Calculated properties

1. Si<sub>44</sub>O<sub>66</sub> model of amorphous SiOₓ with x = 1.5, reaction Si-O + HCl → Si-Cl + H-O of one molecule with one Si-O bond, at one 1.66 Å bond picked for a low transition state, with the attacked Si bonded to 2 O and 2 Si, and the leaving O to 2 Si at an angle of 145° to the bond: r²SCAN on r²SCAN+rVV10 geometries (remark: not checked against measurements; the glass is a bond-switching model) energy of the molecule beside the bond before it reacts (relative to the free gas and the empty glass) -0.14 eV
2. hydrogenated amorphous silicon carbide (SiC:H) with 42% H (modelled as Si40C44H60), reaction Si-C + CH3OH → Si-OCH3 + H-C of one molecule with one Si-C bond, at one 1.88 Å bond picked for a low transition state, with the attacked Si bonded to 4 C, and the leaving C to 4 Si at angles of 85°, 119° and 137° to the bond: rev-vdW-DF2 on r²SCAN+rVV10 geometries (remark: not checked against measurements; the glass is a bond-switching model) energy of the molecule beside the bond before it reacts (relative to the free gas and the empty glass) -0.15 eV